Compound; Symmetry; Case; Theory; Result
Ir (iridium); -; -; PBEsol+SOC; "N(E) within ~0.2 eV of EF 0.959 states/eV per atom; average vF 7.128 10⁵ m/s"
GeSi4C; P3m1; (11-20) surface, 7.2 Å film; MS2; N(E) within ~0.2 eV of EF 0.176 states/eV per atom